According to AM05, Au2AlGaS4 [I-4] (remark: without LO-TO splitting) has a highest-frequency Γ mode without LO–TO splitting of 425 cm⁻¹.
At the r2SCAN level, K2SnNbO6 [Fm-3m] shows a mean atomic volume of 13.2 A^3/atom.
According to PBEsol, RbCaIrH6 [F-43m] (remark: doubtful) has a hole effective mass (harmonic mean over directions) of 7.196 m₀.
At the r2SCAN+D3(BJ) level, GaSeH [P1] shows a mean atomic volume of 21.1 A^3/atom.
At the MACE-MPA-0 (machine-learned potential) level, RbK2Cu3As2 [R-3m] shows a stiffness matrix element C44 of 14.74 GPa, a Poisson's ratio (Voigt–Reuss–Hill average) of 0.284, a polycrystalline longitudinal elastic wave velocity vl of 3.036 km s⁻¹, a transverse elastic wave velocity in the polycrystal of 1.668 km s⁻¹ and a θD from the mean sound velocity of 186.9 K.
According to HSE06, Ti2CuPd5 [I4/mmm] ((001) biaxial strain, ε = -3.6%) has a magnetization M of 0.17 μB/atom.
At the PBEsol level, CuBiOTe [P4/nmm] (+0.75% uniaxial strain along [100]) (remark: without LO-TO splitting) shows a highest-frequency Γ mode without LO–TO splitting of 376 cm⁻¹.
According to PET-OMat-S+D3(BJ) (machine-learned potential), TeAsBr [P3m1] has a mean atomic volume of 28.4 A^3/atom.